DFT results

Task: estimate the AM05 result for AsKLi6O6 (R-3m, no. 166).
Answer: electron effective mass m* 0.50 mₑ

Q: What does DFT (r2SCAN) give for BiSbV2O8 (P2)?
A: The electron effective mass m* is 1.27 mₑ.

Q: What does mBJ give for AuO2Rh (R-3m, no. 166)?
A: The electron effective mass m* is 0.61 mₑ.

Q: What does MS-PBEl give for CaOS3Sr3 (Amm2, no. 38)?
A: The electron effective mass m* is 0.58 mₑ.

Task: estimate the DFT (r2SCAN) result for cubic perovskite CsHgF3 (Pm-3m).
Answer: electron effective mass m* 0.35 mₑ

Task: estimate the DFT (PBEsol) result for Na2PS4Tl (I-42m, no. 121) (remark: doubtful).
Answer: electron effective mass m* 1.19 mₑ

Q: What does PBEsol+D3(BJ) give for CCsFO3Sr (P-6m2, no. 187)?
A: The electron effective mass m* is 0.51 mₑ.

Task: estimate the DFT (PBEsol) result for MgPbSSe (P-4m2, no. 115).
Answer: electron effective mass m* 0.47 mₑ